Formula & Symmetry & Method & Result \\
\hline
PbAu2O5 & Cmcm & r2SCAN+rVV10 & E_form -0.39 eV/atom \\
Ba2LuO5 & #59 & r²SCAN & E_form -2.66 eV/atom \\
copper titanium tantalum oxide CuTiTaO5 & #12 & r²SCAN & mass per unit volume 5.39 g/cc; signed distance to the hull of all other phases (positive above) 41 meV per atom; E_coh per atom 6.50 eV/atom \\
Na7LiCa8As8 & F-43m & HSE06 & E_form -0.97 eV/atom \\